Li₆AsSb (P-6m2) | SevenNet-0 (machine-learned potential) | Hill-averaged shear modulus GH: 15.55 GPa | polycrystalline Young's modulus (Hill): 39.94 GPa | elastic constant C11: 53.93 GPa | elastic constant C12: 26.41 GPa | elastic constant C13: 10.99 GPa | elastic constant C33: 72.55 GPa
Au4Cu4Ge (I4/mmm), Cd substituting for Au, 1 in 12 | r2SCAN | substitutional energy: -0.05 eV